Task: estimate the SCAN+rVV10 result for AsIn₅P₃Sb (space group No. 8) (remark: doubtful: it includes the strain energy of another functional's geometry).
Answer: E_f -0.25 eV per atom

Q: What does GGA-PBEsol give for BiBrCa₂ (space group No. 166)?
A: The E_f is -1.33 eV per atom.

Task: estimate the SCAN result for IrSbTe (space group P213) (remark: doubtful: it includes the strain energy of another functional's geometry).
Answer: E_f -0.50 eV per atom

Task: estimate the MACE-MPA-0 (machine-learned potential) result for GeOs₂Ti (space group No. 225).
Answer: bulk modulus B_0 350 GPa